Calculated properties

Ba₃SiO₄(O₂) (No. 15) by hybrid DFT (HSE06) -> calculated direct gap E_g^dir 5.55 eV, calculated energy gap including spin-orbit interaction 5.55 eV
LiMnFeO₄ (No. 91) by r2SCAN+U -> bulk modulus 136 GPa